sillenite Bi12SiO20, Al_Si defect / HSE06 (remark: further charges may be stable) / transition level above valence band (+1/-1) 0.40 eV / transition level below conduction band (+1/-1) 3.21 eV
monoclinic HfO2, Sn_Hf–S_O pair / HSE06 (remark: S_O–Sn_Hf(+8) has rearranged away from the named sites; the host may rearrange around S_O–Sn_Hf(+8); S_O–Sn_Hf(+8) may not be converged; the host may rearrange around S_O–Sn_Hf(+6); S_O–Sn_Hf(+6) may not be converged; a level of S_O–Sn_Hf may be missing) / transition level above valence band (+8/+6) 0.28 eV / transition level below conduction band (+8/+6) 5.40 eV